First-principles data

According to r²SCAN, LiPbBiF8 in #82 has a volume of 13.6 Å³/atom.
According to r²SCAN+U, Li2CrO3 in Cmc21 has a volume of 10.6 Å³/atom.
At the r²SCAN level, HfAuBe in #189 shows a volume of 16.1 Å³/atom.
According to r²SCAN, NaLaPdO3 in C2/m has a volume of 14.2 Å³/atom.